Simulation summary

r²SCAN+rVV10 run on methyl-functionalized amorphous SiO2 (model of SiOCH) with 2.8 Si-CH3/nm² and 1.4 OH/nm², reaction O-H* + PH3 → O-PH2* + H2, 1.45 nm² cell (remark: one patch of a glass that a learned potential made; the slab may have a lower form) finished: partial charge of the reacting O atom at the transition state from Bader analysis = -1.44 e, partial charge of the reacting P atom at the transition state from Bader analysis = 1.54 e
r²SCAN+rVV10 run on clean monoclinic HfO2(-111) surface, etch step CH3Cl(g) → CH3 (on 1 O) + Cl (on 1 Hf) (CH3Cl breaking its C-Cl bond), 1.31 nm² cell finished: TS Bader partial charge on the reacting O atom = -1.35 e, TS Bader partial charge on the reacting Hf atom = 2.70 e, TS Bader partial charge on the reacting C atom = 0.11 e, TS Bader partial charge on the reacting Cl atom = -0.56 e
r²SCAN+rVV10 run on amorphous Ta2O5 with 4.7 OH per nm², reaction Ru(tmm)(CO)3 → Ru(tmm)(CO)2* + CO (Ru(tmm)(CO)3 = tricarbonyl(trimethylenemethane)ruthenium) at a full inhibitor layer of (dimethylamino)trimethylsilane (bound by SiMe3(NMe2) + H* → SiC3H9* + C2H7N; 3.9 per nm²), less one molecule per cell,, 1.27 nm² cell (remark: one patch of a glass that a learned potential made; the slab has a lower form) finished: partial charge of the reacting O atom at the transition state from Bader analysis = -1.21 e, partial charge of the reacting Ru atom at the transition state from Bader analysis = 0.86 e, partial charge of the reacting C atom at the transition state from Bader analysis = 1.13 e
r²SCAN+rVV10 run on amorphous Al2O3 with 7.2 OH per nm², reaction Mo(CO)6 → Mo(CO)5* + CO at a full inhibitor layer of acetic acid (bound by AcOH + OH* → C2H3O2* + H2O; 5.4 per nm²), 1.11 nm² cell (remark: a surface atom is drawn up, over an unknown barrier; an unconfirmed saddle; one patch of a glass that a learned potential made; the reference layer relaxed to a lower form; the slab has a lower form) finished: partial charge of the reacting O atom at the transition state from Bader analysis = -1.41 e, partial charge of the reacting Mo atom at the transition state from Bader analysis = 1.47 e, partial charge of the reacting C atom at the transition state from Bader analysis = 1.10 e
r²SCAN+rVV10 run on amorphous MoO3 with 4.1 OH per nm² (a model of molybdenum's native oxide), reaction MoCl5 → MoCl4* + Cl* at a full inhibitor layer of 3-hexyne (bound by hexyne + H* → C6H11*; 2.7 per nm²), 1.46 nm² cell (remark: an unconfirmed saddle; may be too low, as electrons probably enter the slab's coarsely sampled conduction band; one patch of a glass that a learned potential made) finished: partial charge of the reacting O atom at the transition state from Bader analysis = -0.91 e, partial charge of the reacting Cl atom at the transition state from Bader analysis = -0.51 e
r²SCAN+rVV10 run on clean (100)-oriented TiN surface, reaction [C2H3O2]* + Mo(PhEt)2 → [C2H3O2]Mo(PhEt)* + PhEt (Mo(PhEt)2 = bis(ethylbenzene)molybdenum) at a full inhibitor layer of acetic acid (bound by AcOH → C2H3O2* + ½ H2; 5.6 per nm²), 1.78 nm² cell (remark: a spectator ligand has slipped on or left its metal; an unconfirmed saddle) finished: partial charge of the reacting O atom at the transition state from Bader analysis = -1.24 e, partial charge of the reacting Mo atom at the transition state from Bader analysis = 1.20 e
r²SCAN+rVV10 run on β-Si3N4(0001) with 6.0 OH and 6.0 NH per nm², carrying the product of O-H* + Ru(EtCp)2 → O-Ru(EtCp)* + EtCpH, reaction Ru(EtCp)* + H2 → RuH(EtCp)* + H* (with that H on an atom that held the fragment), 1.50 nm² cell (remark: the slab has a lower form) finished: partial charge of the reacting O atom at the transition state from Bader analysis = -1.45 e, partial charge of the reacting Ru atom at the transition state from Bader analysis = 0.65 e
r²SCAN+rVV10 run on amorphous TiO2 with 4.1 OH/nm², reaction O-[C5H13O2Si]* + Hf(NMe2)4 → O-Hf(NMe2)3* + [C5H13O2Si]NMe2* (Hf(NMe2)4 = tetrakis(dimethylamido)hafnium) at a full inhibitor layer of trimethoxy(propyl)silane (bound by Si(nPr)(OMe)3 + H* → SiC5H13O2* + CH4O; 2.0 per nm²), less one molecule per cell,, 1.46 nm² cell (remark: an unconfirmed saddle; one patch of a glass that a learned potential made) finished: partial charge of the reacting O atom at the transition state from Bader analysis = -1.22 e, partial charge of the reacting Si atom at the transition state from Bader analysis = 3.13 e, partial charge of the reacting Hf atom at the transition state from Bader analysis = 2.50 e, partial charge of the reacting N atom at the transition state from Bader analysis = -1.46 e
r²SCAN+rVV10 run on Ru(0001) (clean surface), reaction C6H9* + H2O → hexyne + OH* at a full inhibitor layer of 3-hexyne (bound by hexyne → C6H9* + ½ H2; 3.2 per nm²), 1.57 nm² cell finished: partial charge of the reacting O atom at the transition state from Bader analysis = -1.17 e, partial charge of the reacting H atom at the transition state from Bader analysis = 0.48 e